Calculated properties

| formula | space group | functional | volume per atom [Å³ per atom] |
|---|---|---|---|
| MnCoCTe | Pmn2_1 | GGA-PBEsol | 13.6 |